First-principles data

B8 BaO, [1-100] axis strained uniaxially by -2.4%
functional: PBEsol+D3(BJ)+SOC
lowest zone-centre optic mode frequency (negative when imaginary): 87.46 cm^-1

ZnSnO3 (space group C2/m)
functional: rigid-ion Morse (force field)
lowest zone-centre optic mode frequency (negative when imaginary): 84.67 cm^-1

LiNaSeO<sub>4</sub> (space group I-4, No. 82)
functional: DFT (r2SCAN)
lowest zone-centre optic mode frequency (negative when imaginary): 122.2 cm^-1

InAl<sub>5</sub>As<sub>6</sub> (space group P-31m, No. 162), -3% strain along [1-100], no Poisson relaxation
functional: DFT (r2SCAN)
lowest zone-centre optic mode frequency (negative when imaginary): 59.22 cm^-1

AgCuLa<sub>2</sub> (space group R3m, No. 160)
functional: PET-OMat-S (machine-learned potential)
lowest zone-centre optic mode frequency (negative when imaginary): 59.16 cm^-1

Nb2IrPt5 (space group I4/mmm), -1% uniaxial strain along [100]
functional: DFT-PBEsol
lowest zone-centre optic mode frequency (negative when imaginary): 69.41 cm^-1

Rb2I2BrCl (space group Cm)
functional: DFT (r2SCAN)
lowest zone-centre optic mode frequency (negative when imaginary): 23.82 cm^-1
mean high-frequency relative permittivity: 3.150
static refractive index n(0) averaged over directions: 1.775

Ca2Au3Si (space group R-3m)
functional: PET-MAD-S 1.6 (machine-learned potential)
lowest zone-centre optic mode frequency (negative when imaginary): 38.69 cm^-1

CdRb<sub>2</sub>F<sub>2</sub>Br<sub>2</sub> (space group I4/mmm, No. 139), fixed Rb<sub>2</sub>CdF<sub>2</sub>Cl<sub>2</sub> cell
functional: r²SCAN+D3(BJ)
lowest zone-centre optic mode frequency (negative when imaginary): 51.27 cm^-1
mean high-frequency relative permittivity: 2.873
static refractive index n(0) averaged over directions: 1.695
linear birefringence (e-ray index minus o-ray index): 0.090

SiSbH (space group R3m, No. 160)
functional: rev-vdW-DF2
lowest zone-centre optic mode frequency (negative when imaginary): 310.9 cm^-1

CdCu<sub>2</sub>GeS<sub>2</sub>Te<sub>2</sub> (space group Fmm2, No. 42)
functional: DFT-PBEsol
lowest zone-centre optic mode frequency (negative when imaginary): 42.55 cm^-1

CdZn3Se2Te2 (space group P3m1)
functional: PET-MAD-S 1.6 (machine-learned potential)
lowest zone-centre optic mode frequency (negative when imaginary): 29.08 cm^-1
average lattice thermal conductivity at 300 K: 5.038 W/m-K
phonon thermal conductivity perpendicular to the c-axis at 300 K: 5.857 W/m-K
phonon thermal conductivity along the c-axis at 300 K: 3.401 W/m-K
average lattice thermal conductivity of the isotopically pure crystal at 300 K: 5.196 W/m-K

PdCoGe<sub>4</sub> (space group R-3m, No. 166)
functional: DFT-PBEsol
lowest zone-centre optic mode frequency (negative when imaginary): 59.36 cm^-1

CsZnI3 (space group Cmc21), at 1.5 GPa
functional: DFT-PBEsol
lowest zone-centre optic mode frequency (negative when imaginary): 20.24 cm^-1
mean high-frequency relative permittivity: 4.410
static refractive index n(0) averaged over directions: 2.100

Zn<sub>3</sub>Cd<sub>2</sub>SSe<sub>4</sub> (space group R3m, No. 160), -4.5% biaxial strain parallel to (11-20), zero out-of-plane strain
functional: Stillinger-Weber (force field)
lowest zone-centre optic mode frequency (negative when imaginary): 48.44 cm^-1

MoGaO<sub>4</sub>F (space group P4/nmm, No. 129), 8 GPa
functional: SevenNet-0 (machine-learned potential)
lowest zone-centre optic mode frequency (negative when imaginary): -122.9 cm^-1

PbTl<sub>2</sub>Cl<sub>6</sub> (space group P-3m1, No. 164)
functional: hybrid DFT (HSE06)
lowest zone-centre optic mode frequency (negative when imaginary): -29.68 cm^-1

I (space group P2/c, No. 13), (001) biaxial strain, ε = +1%
functional: DFT (LDA)
lowest zone-centre optic mode frequency (negative when imaginary): 38.46 cm^-1

Al<sub>2</sub>NaS<sub>3</sub>I (space group Cm, No. 8), (001) biaxial strain, ε = -0.75%
functional: DFT (r2SCAN)
lowest zone-centre optic mode frequency (negative when imaginary): 39.46 cm^-1
mean high-frequency relative permittivity: 3.719
static refractive index n(0) averaged over directions: 1.928

Zn<sub>2</sub>Be<sub>3</sub>Se<sub>5</sub> (space group R3m, No. 160), fixed Be<sub>3</sub>Zn<sub>2</sub>S<sub>5</sub> cell
functional: DFT-PBEsol
lowest zone-centre optic mode frequency (negative when imaginary): 18.17 cm^-1
mean high-frequency relative permittivity: 6.758
static refractive index n(0) averaged over directions: 2.600
linear birefringence (e-ray index minus o-ray index): 0.039

Mg3La (space group Pm-3m)
functional: WC
lowest zone-centre optic mode frequency (negative when imaginary): 147.7 cm^-1

Sc2FeCuCo4C2 (space group I4/mmm), at 8 GPa
functional: hybrid DFT (HSE06)
lowest zone-centre optic mode frequency (negative when imaginary): 88.49 cm^-1

zinc-blende SiGe, (110) biaxial strain, ε = +1.2%
functional: DFT (r2SCAN)
lowest zone-centre optic mode frequency (negative when imaginary): 403.4 cm^-1
average lattice thermal conductivity at 300 K: 120.0 W/m-K
average lattice thermal conductivity of the isotopically pure crystal at 300 K: 181.7 W/m-K

TaRbSCl<sub>4</sub> (space group C2, No. 5)
functional: DFT (r2SCAN)
lowest zone-centre optic mode frequency (negative when imaginary): 45.24 cm^-1
mean high-frequency relative permittivity: 3.223
static refractive index n(0) averaged over directions: 1.795